| formula | space group | system | theory | remark | energy of formation [eV/atom] |
|---|---|---|---|---|---|
| Ti₅C₂N₃ | #139 | - | PET-OMat-S (machine-learned potential) | - | -1.4 |
| RuNi | #123 | - | BLYP | doubtful: it includes the strain energy of another functional's geometry | 0.2 |
| Zr2PbSiO8 | I-4m2 | - | SevenNet-l3i5 (machine-learned potential) | - | -2.4 |
| GaAl₄PAs₄ | #160 | - | r2SCAN | - | -0.6 |
| GeSiN₂O | #8 | - | PBEsol | doubtful: it includes the strain energy of another functional's geometry | -1.2 |
| In₃GaSbP₃ | #38 | - | PBEsol | - | -0.2 |
| ordered InSe₀.₅S₀.₅ | #160 | - | PBEsol+D3(BJ) | doubtful: it includes the strain energy of another functional's geometry | -0.5 |
| GaTeCl | Pnnm | sheet, 1 layer | SCAN | doubtful: it includes the strain energy of another functional's geometry | -0.8 |
| MoSeTe | #8 | two-dimensional crystal, layer number N = 1 | PET-OMAD-S+D3(BJ) (machine-learned potential) | - | -0.3 |
| HfZr₃Si₂N₈ | #6 | - | PBEsol | doubtful: it includes the strain energy of another functional's geometry | -1.5 |
| CaV₂As₂ | #164 | - | AM05 | doubtful: it includes the strain energy of another functional's geometry | -0.6 |
| NaAgSc2Te3Se | P4/mmm | - | r2SCAN | - | -1.1 |